DFT results

Task: estimate the DFT-PBEsol result for sodium dimolybdate (P-1).
Answer: static dielectric constant κ 10.3
In experiments on Na2Mo2O7 (Cmce), the static permittivity is 12.6 (ceramic, microwave, conventionally sintered, 97% dense).

Q: What does DFT-PBEsol give for sodium aluminum tungstate (P-3m1)?
A: The static dielectric constant κ is 7.7.